1. perovskite CaTiO3 with 2 Bi for Ca and 1 Ca vacancy in 8 formula units, lowest arrangement found, stress-free, space group Pm, pseudocubic axes a ≤ b ≤ c: DFT-PBEsol (remark: not checked against measurements; the perovskite cell's tilts and polarity may come from its cation order; the cell is polar, so this may be a frozen ferroelectric's response; includes local shifts around the defects) ionic polarization from formal charges 18.2 μC/cm²
2. wurtzite ZnO, defect pair of aluminum incorporated on the zinc sublattice and silver incorporated on the zinc sublattice, charge +1, spin 1/2, about C1 symmetry, nucleus: Zn with 4 O at 1.96 to 1.99 Å, 3.36 Å from the atom with the most spin: DD-PBE0 on HSE06 geometries quadrupole coupling eQVzz/h of ⁶⁷Zn 7.87 MHz, net spin on the atom (in its Voronoi cell) 0.003 electrons
3. NbC [Fm-3m, no. 225], antimony diffusion via vacancies, replacing carbon, with a carbon-site vacancy as its partner: PBEsol on r²SCAN geometries (remark: not checked against measurements; the ideal crystal is unstable in this method) solute-vacancy binding energy (positive if they attract) -0.01 eV
4. V_O+2H complex in a-InGaZnO (In:Ga:Zn = 1:1:4), mean across sites: HSE06 (relaxed in HSE06) + transition-state theory with r²SCAN prefactors (remark: a learned potential made the glass; not checked against measurements) log10 of the lowest-barrier hop's rate per second (charge 0, from two H on metals to one H on metal and a hydroxyl, at 100 °C) -6.2, log10 of the lowest-barrier hop's rate per second (charge 0, from two H on metals to one H on metal and a hydroxyl, at 250 °C) -0.8, log10 of the lowest-barrier hop's rate per second (charge 0, from two H on metals to one H on metal and a hydroxyl, at 400 °C) 2.3
5. H loss from adsorbed Si<sub>3</sub>H<sub>8</sub> to give SiH<sub>3</sub>SiH<sub>2</sub>SiH<sub>2</sub>* and H* on the Ni/Si termination of NiSi(111) after preadsorption of 1.7 CH<sub>2</sub>CHCH<sub>2</sub>/nm², lateral cell area: 1.16 nm²: RPBE//rev-vdW-DF2 (remark: the saddle has no imaginary mode on a rigid slab; the saddle is mainly another motion than the bond's breaking; the reactant is unbound in this method, so this means little) activation barrier from the adsorbed reactant 0.23 eV
6. amorphous indium tin oxide (In:Sn = 5:1 in atomic ratio) with interstitial hydrogen, structure 3, 155 atoms per cell, E<sub>F</sub> = E<sub>C</sub>, μ = ½E(H<sub>2</sub>): HSE06 (relaxed in HSE06) (remark: a learned potential made the glass; the activation energy is too high, to judge by measurements on In-Ga-Zn oxides) lowest formation energy plus long-range migration barrier (charge +1) -0.29 eV
7. pristine Al(111), O atom (in CO; bonded to C) of the adsorbed product of the step CoCp(CO)2 → Co(C5H5)(CO)* + CO*, adsorption density 0.91 nm⁻²: PBEsol ΔSCF on r²SCAN+rVV10 geometries (remark: its lab check passed, but had no case like this; the product may have lower forms) core-level O 1s binding energy (from the Fermi level, calibrated to one measured line) 532.62 eV
8. BPSG oxide with atomic ratios B/Si = 3/14 and P/Si = 2/14 (simulation cell Si<sub>28</sub>B<sub>6</sub>P<sub>4</sub>O<sub>75</sub>), reaction B-O + CH3OH → B-OCH3 + H-O of one molecule with one B-O bond, local geometry of one site picked for a low-energy final state: 1.35 Å bond from the attacked B (3 O ligands) to the leaving O (bound to 1 B and 1 Si, 155° apart): r²SCAN+rVV10 (remark: the glass is a bond-switching model) zero-point correction to the energy of the molecule beside the bond before it reacts (relative to the free gas and the empty glass) 0.09 eV